corundum-type Ti2O3 (R-3c): calculated and measured properties

Lattice constant a
- calculated, optB88-vdW: 5.095 Å
- calculated, DFT (LDA): 4.994 Å
- calculated, B3LYP: 5.225 Å
- calculated, BLYP: 5.156 Å
- calculated, hybrid DFT (HSE06): 5.191 Å
- calculated, DFT-PBEsol: 5.043 Å
- calculated, DFT-PBE: 5.103 Å
- calculated, MS2: 5.1 Å
- calculated, PBE0: 5.194 Å
- calculated, r2SCAN+D4: 5.084 Å
- calculated, LAK: 5.162 Å
- calculated, r2SCAN+rVV10: 5.085 Å
- calculated, optB86b-vdW: 5.077 Å
- calculated, DFT (r2SCAN): 5.095 Å
- experiment: 5.158 Å (corundum, 296 K)
- experiment: 5.157 Å (corundum, 296 K, X-ray diffraction)

Thermal expansion at 300 K
- calculated, r2SCAN+rVV10, fully quasi-harmonic: 5.9 10⁻⁶/K
- calculated, r2SCAN+rVV10, quasi-harmonic to first order: 5.8 10⁻⁶/K
- calculated, a learned potential, quasi-harmonic to first order, on a structure that the potential relaxed and DFT didn't: 5.1 10⁻⁶/K
- experiment: 26 10⁻⁶/K (along c, 283 to 333 K)

Grüneisen parameter at 300 K
- calculated, r2SCAN+rVV10, quasi-harmonic to first order: 1.29
- calculated, a learned potential, quasi-harmonic to first order, on a structure that the potential relaxed and DFT didn't: 1.1
- experiment: 1.13
- experiment: 1.134 (α-Al2O3 type (trigonal), single crystal, 296 K, from Hill average bulk modulus, ultrasonic pulse)
- experiment: 1.132 (α-Al2O3 type (trigonal), single crystal, 300 K, from Hill average bulk modulus, ultrasonic pulse)